DFT results

| Compound | Space group | Case | Method | Workfunction [eV] |
|---|---|---|---|---|
| In2TeS4 | I4/m | (100) surface, 3.6 Å film | WC | 6.02 |